{"formula": "2H-WS2", "sg": "P63/mmc", "case": "Cl on S's site next to Ta on W's site, 2H polytype, at the measured lattice, charge 0, atom: Cl with 2 W at 2.47 Å, 1 Ta at 2.50 Å and 4 S at 3.14 to 3.17 Å, part of the defect", "xc": "r²SCAN ΔSCF", "remark": "such values missed their lab check, which had only other elements", "core-level Cl 2p binding-energy shift (relative to Cl on S's site at charge +1) [eV]": -0.58, "initial-state part of the Cl 2p shift (relative to Cl on S's site at charge +1) [eV]": -0.65, "final-state (screening) part of the Cl 2p shift (relative to Cl on S's site at charge +1) [eV]": 0.07}